At the DFT-PBE level, In2Ga2SbP3 (No. 35) shows a longest P bond length in the first coordination shell of 2.608 Å.